DFT (r2SCAN) run on Ge dangling bond back-bonded to three Ge atoms near the GeO2/Ge(001) interface, 1.5 Å into the Ge from interface 2, total charge 0, reaction: Ge• + H2 → Ge-H + H (remark: one path at one site in one model; not checked against measurements) finished: ΔE(∞), reactants and products each at infinite separation = 1.84 eV